Computed values

ZnO, oxygen monovacancy (V_O), neutral, 1e20 defects/cm³, averaged over directions / r2SCAN + T-matrix and Boltzmann transport (remark: this method missed its lab check; a lower structure may have been missed; this charge state may not be the stable one) / phononic thermal conductivity k_ph at 200 K 50.2 W/m-K / phononic thermal conductivity k_ph at 400 K 24.9 W/m-K / phononic thermal conductivity k_ph at 600 K 16.2 W/m-K
dissociative ionization of gaseous AlF(OH)2 into Al(OH)2 + F⁺ + 2 e⁻ by electron impact / r2SCAN-D4//ωB97X-D3(BJ) (remark: not checked against measurements) / thermodynamic threshold energy at 0 K 24.11 eV
V3PN (space group Cmcm) / r2SCAN + spin-orbit coupling (remark: not checked against measurements) / product of bulk resistivity and electron mean free path for current along a, with constant mean free path 9.88 ×10⁻¹⁶ Ω m² / ρ₀λ product along b (constant mean free path approximation) 17.5 ×10⁻¹⁶ Ω m² / product of bulk resistivity and electron mean free path for current along c, with constant mean free path 9.93 ×10⁻¹⁶ Ω m² / ρλ averaged over directions at constant λ 11.6 ×10⁻¹⁶ Ω m²
sinoite (Si2N2O), N-on-O antisite paired with B at the Si position (N_{O}–B_{Si}), charge +2, atom: B with 3 N at 1.38 to 1.48 Å, part of the defect / r2SCAN ΔSCF (remark: such values missed their lab check, which had only other elements; the ground state's spin is unsure) / initial-state component of the B 1s XPS chemical shift, referenced to boron substituting for silicon in the -1 charge state 1.81 eV
zinc-blende Si0.5Ge0.5 (space group F-43m), native Ge interstitial (Ge_{i}), an ordered alloy, charge +1, spin 1/2, about Cs symmetry, nucleus: Ge with 4 Ge at 2.44 to 2.60 Å and 1 Si at 2.47 Å, part of the defect, 2.47 Å from the atom with the most spin / HSE (remark: this charge is never the stable one) / local spin population from Voronoi analysis 0.042 electrons / l = 0 projected spin population in the atom's PAW sphere 0.009 electrons / net p-electron spin within the atom's projector augmented-wave sphere 0.014 electrons / d-projected spin magnetization within the atom's PAW sphere 0.002 electrons
Si, Na at a substitutional site (Na_{Si}) / DD-RSH-CAM / zero-phonon line for electron capture in charge state +1 0.67 eV / relaxation energy E_rel (electron capture, initial charge +1) 0.05 eV / E_em (radiative e⁻ capture, initial charge +1) 0.62 eV / free-to-bound emission linewidth at room temperature (electron capture in charge state +1) 0.12 eV
a-Al2O3 (7.2 OH/nm²), reaction O-[C2H5]* + MoCl5 → O-MoCl4* + [C2H5]Cl at a full inhibitor layer of iodoethane (bound by EtI + H* → C2H5* + HI; 4.5 per nm²), less one molecule per cell,, 1.11 nm² cell / r2SCAN+rVV10 (remark: not checked against measurements; one patch of a glass that a learned potential made; the slab has a lower form) / transition-state energy relative to the separated reactants 0.31 eV / ΔE‡ (from the adsorbed state) 1.03 eV / ΔE_rxn (separated reactants → adsorbed products) -2.14 eV / E(separated products) − E(separated reactants) -1.77 eV
clean Cu(111), ordered monolayer of the amine C8H19N (R-NH2 → RNH2*, R = octyl), 4.55 molecules per nm², 1 per cell / optB88-vdW on rev-vdW-DF2 geometries (remark: not checked against measurements; noisy by about 0.05 eV) / φ (uncoated substrate) 5.08 eV
hydroxylated m-ZrO2(-111), bridging OH coverage 4.5 nm⁻², reaction O-H* + MoO2Cl2 → O-MoO2Cl* + HCl, 1.33 nm² cell / HSE06-D3(BJ)//r2SCAN+rVV10 (remark: not checked against measurements) / ΔE_rxn (separated reactants → adsorbed products) -2.81 eV / E(separated products) − E(separated reactants) -2.13 eV / product desorption energy 0.68 eV
the reaction CCC* → C2* + C* on Mo(111) / RPBE//rev-vdW-DF2 (remark: not checked against measurements) / reaction energy with each species adsorbed separately -1.04 eV
c-BAs, H interstitial (H_{i}), charge -1, no free-carrier scattering, 1e20 defects/cm³ / PBEsol (partly with r2SCAN force constants) + T-matrix and Boltzmann transport (remark: the same calculation in r2SCAN missed its lab check on dopants that give free carriers; from a small supercell, whose images affect the defect strongly) / lattice thermal conductivity at room temperature with a boundary scattering length of 20 nm 19.9 W/m-K / lattice thermal conductivity at room temperature with a boundary scattering length of 100 nm 57.5 W/m-K / lattice thermal conductivity at room temperature with a boundary scattering length of 1000 nm 119 W/m-K
reaction Rh(EtCp)(cod)* + O* → Rh(cod)* + cyclo[C(CH2CH3)(O)CHCHCHCH]* on Rh(211), cod: 1,5-cyclooctadiene / r2SCAN+rVV10//rev-vdW-DF2 (remark: this method puts whole depositions too far uphill; the slab's lower magnetic state isn't used) / reaction energy with each species adsorbed separately -0.73 eV
gas-phase ion-pair formation e⁻ + AlPhCl → AlPh⁺ + Cl⁻ + e⁻ / B2GP-PLYP-D3(BJ)//ωB97X-D3(BJ) (remark: not checked against measurements) / thermodynamic threshold energy at 0 K 7.58 eV
3C-SiC, Rh at the C position (Rh_{C}), charge +1, no free-carrier scattering, 1e20 defects/cm³, 300 K, relaxation-time approximation / PBEsol (partly with r2SCAN force constants) + T-matrix and Boltzmann transport (remark: the same calculation in r2SCAN missed its lab check on dopants that give free carriers; the defect's scattering is probably a little low; may not be converged in the phonon mesh; from a small supercell, whose images affect the defect strongly) / frequency below which phonons carry 50% of the heat 4.8 THz / phonon mean free path ℓ at which the normalised accumulated κ is 50% 230 nm
gas-phase reaction SiH(NMe2)3 → SiH2(NMe2)2 + MeN=CH2 / CCSD(T)//PBE0-D3(BJ) (remark: not checked against measurements) / reaction enthalpy at 298 K 161.0 kJ/mol
the gas-phase dissociative electron attachment e⁻ + BMe2(NSi2H6) → BMe(NSi2H6) + CH3⁻ / B2GP-PLYP-D3(BJ)//ωB97X-D3(BJ) (remark: not checked against measurements) / thermodynamic threshold energy at 0 K 4.28 eV